* beta-TeO3 (11-20), 7.6 Å thick film: PBE+D4 theoretical min. direct gap 0.294 eV
* Ga2Al2PAs3 (No. 156), Te substituting for As (next to 3 Al and 1 Ga), 16.7% Te doping: PBE unit-cell edge length a 4.031 Å, unit-cell parameter c 13.82 Å, ⟨d⟩ from the doped site to its 4 NNs 2.860 Å, atomic volume change ΔΩ/Ω0 6.100 %
* CdI2-type IrTe2 (10-11), 8.6 Å thick film: SevenNet-0 (machine-learned potential) surface energy 0.35 J/m^2
* CaHCl (P63/mmc), S substituting for Cl, 1 in 8: TPSS (remark: doubtful: the moment doesn't fit the electron count, so bands are partly filled on this k-mesh) theoretical largest energy gap near the Fermi level 3.625 eV, theoretical occupied-unoccupied gap 0.000 eV
* MgO (1 1 0), 14.9 Å thick film: PBE0@PBE ionization potential 6.38 eV; vs expt.: MgO (Fm-3m): ionisation energy = 6.7 eV (MIES)
* WMoRu6 (P-6m2), neutral Ru vacancy (site 1 of 2), 24-atom cell: RPBE D(E) averaged from about 0.4 eV below to about 0.4 eV above EF 1.014 states/eV per atom
* PdNiGe2 (1 0 0) (No. 31), 7.1 Å thick film: PET-OMat-S (machine-learned potential) surface energy 1.10 J/m^2
* ordered In0.5Ga0.5As (No. 156): PBE unit-cell edge length a 4.211 Å, unit-cell parameter c 6.953 Å, density 5.200 g/cm3, average nearest-neighbour interatomic distance 2.543 Å, shortest interatomic distance 2.496 Å
* Ta4InTe4Se4 (0 0 1) (No. 216), 5.6 Å thick film: r2SCAN work function 4.68 eV
* NbP (11-20) (No. 187), 11.5 Å thick film: PBE D(E) averaged from about 0.2 eV below to about 0.2 eV above EF 0.506 states/eV per atom
* hexagonal La2O3 (0001) (No. 164), 6.2 Å thick film: PBE surface energy 0.64 J/m^2
* VTaC2 (P4/mmm), neutral V vacancy, 32-atom cell, from the pure elements: PBEsol (remark: doubtful: it includes the strain energy of another functional's geometry) defect formation energy 4.35 eV